{"compound": "N_i defect in a W(001)–orthorhombic Hf₀.₅Zr₀.₅O₂–W(001) heterostructure", "system": "interface #1, 1.5 Å from the electrode's outermost atomic layer, 7.5×10¹³/cm²", "method": "LAK", "remark": "one site in one model", "electrons donated by the defect to the electrode (Bader)": -1.34, "nitrogen Bader charge [e]": -1.70}
{"compound": "interstitial N in a stack of monoclinic ZrO2(010) between TiN(001) electrodes", "system": "2.0 Å from the electrode's outer plane at interface 1, 9.2×10¹³ per cm²", "method": "HSE", "remark": "one site in one model; the defect moves or rebonds away from this site", "electrons donated by the defect to the electrode (Bader)": -1.16, "nitrogen Bader charge [e]": -1.69}
{"compound": "C_i in a supercell of m-HfO₂(010) between TiN(001) electrode slabs", "system": "interface #1, 2.1 Å from the electrode's outermost atomic layer, 9.4×10¹³/cm²", "method": "HSE", "remark": "one site in one model; the defect moves or rebonds away from this site; includes another atom's leaving its site", "electrons donated by the defect to the electrode (Bader)": -1.65, "carbon Bader charge [e]": -1.82}